Computed values

compound, space group, case, functional, computed electronic band gap [eV]
Sc3Ga, P63/mmc, "(10-10) surface, 10.7 Å film", r²SCAN, 0.00
hexagonal Al2Pt3, #194, "(0001) facet, 19.4 Å thick layer", HSE12, 0.00
RhTiAs, -, "film, in (110) orientation,, slab thickness of about 8 Å, surface indexed in the ordered cell", HSE, 0.61
monoclinic In2Ag4Au3, #12, "(001) facet, 8.2 Å thick layer", HSEsol+SOC, 0.00
monoclinic PtSeTe, #12, -, HSE, 0.00
Re2SSe2Te, P-1, "sheet, 2 layers", HISS, 1.80
monoclinic Pb5Ba3Si4O16, #6, -, HSE, 4.54
monoclinic Mg2CaSrLi2Si2N6, #5, -, DD-r2SCANH, 4.99
monoclinic SnZnCu2Se3Te, #8, -, WC, 0.00
chalcopyrite CdSiSb2, -, "(110) facet, 6.7 Å thick layer", HISS, 0.65
monoclinic ZrCu2S3, #12, -, HISS, 1.89
Ga4Se3STe2, Cm, -, GGA-PBEsol, 1.52
rhombohedral Al4ZnAs4Se, #160, "(11-20) facet, 8.0 Å thick layer", sX-LDA, 1.71
Ba3LaO4, Pmn21, "(010) surface, 7.6 Å film", GGA-PBEsol, 0.00
orthorhombic RhAsTe, #29, "(010) facet, 12.3 Å thick layer", HSEsol, 0.77
tetragonal SnSrLi2Se4, #121, "(100) facet, 7.0 Å thick layer", HISS+SOC, 3.47
hexagonal Pd5Mo, #189, "(10-10) facet, 16.5 Å thick layer", r²SCAN, 0.00
Al5Pd2Zr, -, "film, in (100) orientation,, about 10 Å thick, orientation given in the ordered crystal's axes, with indium in place of the outermost aluminum", HISS, 0.00
BiSrNa, -, "film, in (10-10) orientation,, slab thickness of about 7 Å, surface indexed in the ordered cell", HSE, 0.56
cubic IrCaP, #198, "(001) facet, 9.2 Å thick layer", HSE, 0.00
CuGe3As4, Pmn21, "(110) surface, 10.4 Å film", HSE, 0.47
monoclinic Sr2AlGeBi, #11, -, GGA-PBEsol, 0.00
monoclinic BaCs2I4, #12, "(010) facet, 5.1 Å thick layer", r²SCAN, 4.63
U2Ru2Sn, P4/mbm, "(100) surface, 3.7 Å film", HSE, 0.00